DFT results

Q: What does RPBE//rev-vdW-DF2 give for the CCHC(CHC)CHC adsorbate on Ni(111) (remark: the same calculation in rev-vdW-DF2 missed its lab check)?
A: The ΔE_form (ref. CH4(g) and H2(g)) is 11.25 eV.